| Crystal | System | Functional | Remark | Highest filled level relative to the wurtzite phase's (aligned at the anions) [eV] | Lowest empty level relative to the wurtzite phase's (aligned at the anions) [eV] |
|---|---|---|---|---|---|
| Li+Ta co-substituted AlN in the zinc blende structure (cation site fractions: Li 8.33%, Ta 8.33%) | fully relaxed, single Al40Li4Ta4N48 SQS | HSE06 on r²SCAN+rVV10 geometries | not checked against measurements | 0.42 | 0.17 |
| GaN in the flat-layer P6_3/mmc-type hexagonal structure (planarity imposed), with Mg on 4.17% and Ge on 4.17% of cation sites | fully relaxed, single Ga44Mg2Ge2N48 SQS | HSE06 on r²SCAN+rVV10 geometries | not checked against measurements | 0.49 | -0.04 |
| zinc blende AlN with Li on 2.08% of the cation sites and Si on 4.17% of the cation sites | stress-free, one quasi-random Al45Si2LiN48 cell | HSE06 on r²SCAN+rVV10 geometries | not checked against measurements | 0.07 | -1.33 |
| ZB Zn0.67Mg0.33O containing scandium dopants on 8.33% of cation sites and compensating cation vacancies at a site fraction of 4.17% | fully relaxed, single Zn26Mg16Sc4O48 SQS | HSE06 on r²SCAN+rVV10 geometries | not checked against measurements | 0.15 | -0.12 |